DFT results

formula, case, theory, remark, s-channel spin population in the atom's projector augmented-wave sphere [electrons], p-electron spin moment of the atom within its PAW sphere [electrons], d-orbital spin population in the atom's PAW sphere [electrons]
non-crystalline InGaZnO₄, "In atom (neighbours O at 2.05, 2.15, 2.16, 2.21 and 2.39 Å; nearest metal Zn at 2.93 Å; 2.14 Å from the defect) at an O vacancy (charge +1; the missing O was bonded to 3 In and 1 Ga; nearest metals In at 2.0 Å, In at 2.1 Å, In at 2.4 Å, Ga at 2.4 Å and Ga at 2.9 Å)", r2SCAN, a learned potential made the glass; this form is never the stable one in HSE06, 0.012, 0.014, 0.009